## orthorhombic FeB2 in Pmmn, no. 59, in the RuB2 lattice
PET-OMat-S (machine-learned potential) results
lowest zone-centre optic mode frequency (negative when imaginary): 178.1 1/cm